- gallium zinc oxide (amorphous, 1 Ga per 5 Zn), Zn atom (bonded to 4 O at 1.99 to 2.02 Å), melt-quench model no. 4, without defects: r²SCAN with semicore states (remark: such values missed their lab check; a learned potential made the glass) quadrupole coupling C_Q of ⁶⁷Zn -8.4 MHz
- amorphous phase of In-Ga-Zn-O with 1:1:2 cation stoichiometry, Zn atom (bonded to 4 O; 3.72 Å from the defect) at interstitial H (charge +1; as a hydroxyl; nearest metals Ga at 2.4 Å, Zn at 2.5 Å, Ga at 2.7 Å, Zn at 2.8 Å and In at 2.9 Å): DFT-r2SCAN (remark: such values missed their lab check; a learned potential made the glass) quadrupole coupling C_Q of ⁶⁷Zn 22.0 MHz, field-gradient asymmetry η 0.70